tetragonal Pt2YSi2 (I4/mmm, No. 139)
functional: TASK
remark: not checked against measurements; the lattice has imaginary phonons at 295 K in one or more functionals
ballistic conductance per unit area across the (001) plane: 0.729 ×10¹⁵ S/m²
ballistic conductance per unit area across the (100) plane: 0.616 ×10¹⁵ S/m²
ballistic conductance per unit area across the (110) plane: 0.596 ×10¹⁵ S/m²
ballistic conductance per unit area across the (101) plane: 0.649 ×10¹⁵ S/m²
ballistic conductance per unit area across the (111) plane: 0.618 ×10¹⁵ S/m²
average Sharvin conductance per unit area over all plane orientations: 0.666 ×10¹⁵ S/m²

orthorhombic Au3Hf (Pmmn, No. 59), cell chosen so that a < b
functional: HSE06
remark: not checked against measurements
ballistic conductance per unit area across the (001) plane: 0.346 ×10¹⁵ S/m²
ballistic conductance per unit area across the (100) plane: 0.475 ×10¹⁵ S/m²
ballistic conductance per unit area across the (010) plane: 0.680 ×10¹⁵ S/m²
ballistic conductance per unit area across the (110) plane: 0.536 ×10¹⁵ S/m²
ballistic conductance per unit area across the (101) plane: 0.445 ×10¹⁵ S/m²
ballistic conductance per unit area across the (011) plane: 0.530 ×10¹⁵ S/m²

orthorhombic Co2MoB4 (Immm, No. 71)
functional: LAK
remark: not checked against measurements
ballistic conductance per unit area across the (001) plane: 0.390 ×10¹⁵ S/m²
ballistic conductance per unit area across the (100) plane: 0.505 ×10¹⁵ S/m²
ballistic conductance per unit area across the (010) plane: 0.602 ×10¹⁵ S/m²
ballistic conductance per unit area across the (110) plane: 0.578 ×10¹⁵ S/m²
ballistic conductance per unit area across the (101) plane: 0.502 ×10¹⁵ S/m²
ballistic conductance per unit area across the (011) plane: 0.591 ×10¹⁵ S/m²

orthorhombic Au2Ca (Imma, No. 74)
functional: r2SCAN
remark: not checked against measurements
ballistic conductance per unit area across the (001) plane: 0.484 ×10¹⁵ S/m²
ballistic conductance per unit area across the (100) plane: 0.522 ×10¹⁵ S/m²
ballistic conductance per unit area across the (010) plane: 0.371 ×10¹⁵ S/m²
ballistic conductance per unit area across the (110) plane: 0.514 ×10¹⁵ S/m²
ballistic conductance per unit area across the (101) plane: 0.518 ×10¹⁵ S/m²
ballistic conductance per unit area across the (011) plane: 0.432 ×10¹⁵ S/m²